First-principles data

Formula  Case  Method  Remark  Ir 4f7/2 BE (vs. EF, one-point calibration to experiment) [eV]  Ir 4f7/2 CLS relative to the substrate component [eV]  Ir 4f7/2 core-level shift excluding final-state screening, relative to the same line of the substrate [eV]  ΔBE_final(Ir 4f7/2) vs. substrate peak [eV]
bare Ir(111)  surface Ir atom (bonded to 9 Ir, and to N of the adsorbate; 0.1 Å above the adsorbate-free surface's top heavy atom; one of 3 alike) beside intact adsorbed W(NtBu)2(NMe2)2, coverage 0.63 per nm²  r2SCAN ΔSCF on r2SCAN+rVV10 geometries  its lab check passed, but had no case like this  60.68  -0.13  -0.24  0.11